Computed values

monoclinic PNO₂Cl₆ (C2/m)
functional: rVV10
mean first-shell distance at the Cl site: 2.193 Å

monoclinic Ca₄PCl₅ (C2/m)
functional: PBEsol
mean first-shell distance at the Cl site: 2.800 Å

monoclinic BiRhCl₆ (C2)
functional: r2SCAN+D3(BJ)
mean first-shell distance at the Cl site: 2.358 Å